DFT-PBE gives a sheet of AlAs a mean nearest-neighbor separation of 2.363 Å, a thickness between the outermost atoms of 0.000 Å, a cell parameter a of 4.093 Å and a mean distance d_avg of the 3 nearest atoms from the As site of 2.363 Å.
DFT-PBEsol predicts that La2ScAlO6 [R-3] (+2% biaxial strain in the (0001) plane, other dimensions held) has a mean nearest-neighbor separation of 2.054 Å, a min. La–1NN distance of 2.424 Å and a maximum first-shell La–neighbour separation r_max of 2.424 Å.
DFT-PBE predicts that Ge₃Si₅ [P3m1] ((0001) plane strained biaxially by -3%, remaining dimensions unchanged) has a mean nearest-neighbor separation of 2.357 Å, a min. Ge–1NN distance of 2.361 Å and a maximum first-shell Ge–neighbour separation r_max of 2.415 Å.
DFT-PBEsol predicts that Ge₂Si₉C [P3m1] ((0001) plane strained biaxially by +1.6%, remaining dimensions unchanged) has a mean nearest-neighbor separation of 2.274 Å, a min. Si–1NN distance of 1.926 Å and a maximum first-shell Si–neighbour separation r_max of 2.440 Å.